Simulation summary

ScFeCo (P4$_{1}$22, tetragonal) was studied in PBE, where its enthalpy of formation equals -0.33 eV per atom.
When CaSi2 (C12, R-3m) is measured, the formation enthalpy is -151 kJ/mol (298 K). CaSi2 (P63/mmc) was studied in r2SCAN, where its enthalpy of formation equals -0.35 eV per atom.
Within r2SCAN, Th2(Te2O6)(SO4)2 (P21/c) is found to have an enthalpy of formation of -2.21 eV per atom.
When Mg3Sb2 (P-3m1) is measured, the formation enthalpy is -68.1 kcal/mol. Within r2SCAN, Mg3Sb2 (P-3m1) is found to have an enthalpy of formation of -0.50 eV per atom.
MgB$_{3}$C (P4/mbm, tetragonal) (treated as non-magnetic) was studied in r2SCAN, where its enthalpy of formation equals 0.02 eV per atom.
Within r2SCAN, TiTaGaC (P6$_{3}$mc, hexagonal) is found to have an enthalpy of formation of -0.68 eV per atom.
BaRe2Ir4P2 (P4/mmm) was studied in r2SCAN, where its enthalpy of formation equals -0.63 eV per atom.
Within r2SCAN, LaV2Si2C (P4/mmm) is found to have an enthalpy of formation of -0.67 eV per atom.